Calculated properties

Crystal & Space group & System & Functional & Remark & Result & experiment \\
\hline
MoWC2 & P-6m2, #187 & - & DFT-HSE06 & - & formation enthalpy -0.20 eV atom⁻¹ & - \\
InBi & I4/m & - & DFT-r2SCAN & - & mean density of states in a window of roughly ±0.2 eV centred on EF 0.491 states/eV per atom & - \\
AcInOTe2 & P4/nmm, #129 & - & DFT-r2SCAN & - & volume per atom 28.3 Å3/atom & - \\
Au3NbSeTe3 & R3m & - & MACE-MPA-0+D3(BJ) (machine-learned potential) & - & elastic tensor component C44 15.90 GPa; Poisson's ratio (Voigt–Reuss–Hill average) 0.300; isotropic aggregate VP 2.435 km s⁻¹; S-wave velocity of the polycrystalline material 1.302 km s⁻¹; elastic-constant Debye temperature TD 143.7 K & - \\
K4AuI2Cl & P-1, #2 & - & PET-MAD-S 1.6 (machine-learned potential) & without LO-TO splitting & highest Γ-point phonon frequency 152 cm-1 & - \\
NiCuGaAl & F-43m & - & DFT-HSE06 & - & volume per atom 12.5 Å3/atom & - \\
Ga4SiC4 & P6_3mc, #186 & -0.75% biaxial strain in the (0001) plane & DFT-HSE06 & - & computed minimum vertical band gap 2.896 eV & - \\
rutile SnO2 & P42/mnm & +0.8% uniaxial strain along [110] & DFT-r2SCAN & - & computed energy gap 1.72 eV & unstrained SnO2 (tetragonal, P42/mnm): band gap = 3.6 eV \\
Ac2SiI2 & P-3m1 & +2% biaxial strain in the (0001) plane, other dimensions held & rMS-RPBEl & - & me* 0.39 m₀ & - \\
Sr2HfPbO6 & R3, #146 & - & DFT-PBEsol & - & K0 134 GPa & - \\
Ti2SnS3Se3 & P3m1, #156 & -1% uniaxial strain along [1-100] & r2SCAN+rVV10 & - & unit-cell edge length a 3.545 angstrom; cell parameter along the c axis 18.01 angstrom; volumetric mass density 4.610 g/cm3; mean distance to the closest neighbouring atom 2.519 angstrom; shortest bond length from Se to its first coordination sphere 2.547 angstrom; longest Se–X distance (X = first-shell neighbor) 2.584 angstrom & - \\
Pb5Si10C & P3m1, #156 & on the lattice of Sn5Si10C & SCAN & - & mean density of states in a window of roughly ±0.4 eV centred on EF 0.254 states/eV per atom & - \\